Computed values

With TASK, we obtain for the B_Ge–H complex near the Ge(001)/GeO2 interface (3.6 Å into the Ge from interface 1) (remark: one site in one model; the same calculation in HSE06 missed its lab check) a transition level above valence band of Ge (0/-1) of 0.39 eV and a transition level above valence band of Ge (-1/-2) of 0.58 eV. Calculations on interstitial O near the interface of Al2O3 on Ge(001) (0.6 Å into the Ge from interface 2, the lower (001) face of Ge against Al2O3, bonded to 2 Ge at charge 0, bonded to 1 Al + 2 Ge at charge -2) with HISS (remark: one site in one model; one charge is only metastable; not converged with the cell's size; the same calculation in HSE06 missed its lab check) yield a transition level above valence band of Ge (0/-2) of 1.00 eV.